Computed values

PdCrSbO₆ [P4₂nm, tetragonal], (110) facet by r2SCAN+U => ionization energy 7.0 eV
Zn₄O₃Se [I4̄2m, tetragonal], (102) facet by r²SCAN => ionization energy 6.0 eV
BaLaMgRuO₆ [I4̄, tetragonal], (100) facet by r²SCAN => ionization energy 5.5 eV
silver magnesium gallium telluride AgMgGaTe₃ [Cm, monoclinic], (010) facet by r²SCAN => ionization energy 5.4 eV